Simulation summary

amorphous InGaZnO<sub>4</sub> quenched at 270 K/ps, O atom (bonded to 2 In, 1 Ga and 1 Zn; 3.69 Å from the defect) at an O vacancy holding one H (charge +1; as H on metal; the missing O was bonded to 1 Ga and 3 Zn; nearest metals Ga at 1.8 Å, Zn at 2.1 Å, Zn at 2.3 Å, Zn at 2.8 Å and Zn at 2.9 Å)
functional: r²SCAN
remark: such values missed their lab check; a learned potential made the glass
oxygen-17 quadrupolar coupling C_Q: 3.20 MHz
electric field gradient asymmetry parameter: 0.73